| compound | case | theory | remark | 0 K thermochemical threshold energy [eV] |
|---|---|---|---|---|
| H⁻ + WHCl4⁺ ion-pair channel of gas-phase WH2Cl4 under electron impact | - | B2GP-PLYP-D3(BJ)//ωB97X-D3(BJ) | not checked against measurements | 9.46 |
| gas-phase dissociative electron attachment e⁻ + Si(tBu)F2 → Si(tBu)F⁻ + F | - | CCSD(T)//ωB97X-D3(BJ) | not checked against measurements | 4.65 |
| the gas-phase dissociative electron attachment e⁻ + InMe2(StBu) → InMe(StBu) + CH3⁻ | - | r2SCAN-D4//ωB97X-D3(BJ) | not checked against measurements | 2.49 |
| gas-phase ion-pair formation e⁻ + SiHMe(OEt)2 → SiMe(OEt)2⁺ + H⁻ + e⁻ | - | PBE0-D3(BJ)//ωB97X-D3(BJ) | not checked against measurements | 9.07 |
| gas-phase dissociative ionization e⁻ + InH3(PMe3) → InH3⁺ (as loosely held pieces) + PMe3 + 2 e⁻ | - | ωB97M-V//ωB97X-D3(BJ) | not checked against measurements | 10.48 |
| gas-phase dissociative electron attachment e⁻ + SiCl(NMe2)3 → Si(NMe2)3⁻ + Cl | - | ωB97M-V//ωB97X-D3(BJ) | not checked against measurements | 4.09 |
| O⁻ production by DEA to gas-phase GaOF with GaF as the neutral fragment | - | B2GP-PLYP-D3(BJ)//ωB97X-D3(BJ) | not checked against measurements | 1.52 |
| process e⁻ + Sn(OH)3 → Sn(OH)2 + OH⁻ (dissociative attachment, gas phase) | - | PBE0-D3(BJ)//ωB97X-D3(BJ) | not checked against measurements | 0.20 |
| gas-phase dissociative ionization e⁻ + Si(NMe2)2(OEt) → Si(NMe2)2 + OEt⁺ (rearranged) + 2 e⁻ | - | B2GP-PLYP-D3(BJ)//ωB97X-D3(BJ) | not checked against measurements | 9.22 |
| gas-phase DEA pathway from ZnCl2(NH3) to Cl plus a ZnCl(NH3)⁻ ion consisting of weakly bound subunits | - | r2SCAN-D4//ωB97X-D3(BJ) | not checked against measurements | 2.94 |
| gas-phase dissociative ionization e⁻ + FeMe2 → FeMe + CH3⁺ + 2 e⁻ | - | CCSD(T)//ωB97X-D3(BJ) | not checked against measurements; spin-contaminated | 12.56 |
| gas-phase dissociative ionization e⁻ + CH3C≡CH → CH3CC + H⁺ + 2 e⁻ | parent molecule: propyne | ωB97M-V//ωB97X-D3(BJ) | - | 19.28 |
| the gas-phase dissociative ionization e⁻ + GeH3(OtBu) → GeH2(OtBu) + H⁺ + 2 e⁻ | - | PBE0-D3(BJ)//ωB97X-D3(BJ) | not checked against measurements | 16.98 |
| the gas-phase dissociative electron attachment e⁻ + IrHF3 → IrHF2⁻ + F | - | ωB97M-V//ωB97X-D3(BJ) | not checked against measurements | 0.39 |
| fragmentation of a free MnCl molecule into Mn⁺ + Cl⁻ by inelastic electron scattering | - | r2SCAN-D4//ωB97X-D3(BJ) | not checked against measurements | 7.48 |
| the gas-phase dissociative ionization e⁻ + OsOF4 → OsOF3 + F⁺ + 2 e⁻ | - | B2GP-PLYP-D3(BJ)//ωB97X-D3(BJ) | not checked against measurements | 21.11 |